Computed values

formula, case, method, result
Sc in place of one Ti atom 3.1 Å below the Si/Ti-terminated TiSi(210) surface, axes b < c < a, rev-vdW-DF2, height of Sc relative to the top atomic plane of the clean surface -3.12 Å; off-site relaxation distance of scandium 0.03 Å; nearest-neighbor Sc–Si distance 2.62 Å; nearest-neighbor Sc–Ti distance 3.06 Å; QTAIM charge of Sc 1.27 e; maximal displacement magnitude among host atoms 0.09 Å
"Sc_Si in TaSi2(10-12) (Si termination, depth 0.4 Å)", -, rev-vdW-DF2, height of Sc relative to the top atomic plane of the clean surface 0.14 Å; off-site relaxation distance of scandium 0.52 Å; nearest-neighbor Sc–Si distance 2.77 Å; nearest-neighbor Sc–Ta distance 2.90 Å; QTAIM charge of Sc 1.17 e; maximal displacement magnitude among host atoms 0.14 Å